Simulation summary

NaBa3Pu2O9 (space group P1) / r2SCAN+U / energy above hull 41 meV/atom / density 7.31 g/cm³
RbAuBr4 (space group P21/c) / r2SCAN+rVV10 / elastic constant (C11) 24.1 GPa / elastic constant (C12) 11.4 GPa / elastic constant (C13) 11.2 GPa / elastic constant (C22) 19.5 GPa / elastic constant (C23) 10.5 GPa / elastic constant (C33) 20.5 GPa
Rh2 Ti1 (space group #62) / r2SCAN / electrons per atom (filled shells, Ti 3d) 2.7 / band centre from the Fermi level (filled shells, Ti 3d) -2.72 eV / electrons per atom (filled shells, Rh 4d) 8.3 / band centre from the Fermi level (filled shells, Rh 4d) -2.91 eV
SrLaPd2 (space group Amm2) / r2SCAN / mean Bader charge (Sr) 1.29 e / mean Bader charge (La) 1.40 e / mean Bader charge (Pd) -1.35 e
Ag6 Mg1 (space group #166) / r2SCAN / colour CIELAB (L*) 98 / colour CIELAB (a*) -1 / colour CIELAB (b*) 3 / colour CIELAB (C*) 3
Fe1 K1 O3 Yb1 (space group #63) / r2SCAN+U / net moment 0.5 μB per atom
Ba2 Ca1 Cu2 O6 Zn1 (space group #123) / r2SCAN+U / electrons per atom (filled shells, O 2p) 5.3 / band centre from the valence band top (filled shells, O 2p) -2.66 eV
CaLaNi2Pt6B2 (space group Cmmm) / r2SCAN / mean Bader charge (Ca) 1.44 e / mean Bader charge (La) 1.69 e / mean Bader charge (Ni) 0.07 e / mean Bader charge (Pt) -0.65 e / mean Bader charge (B) 0.32 e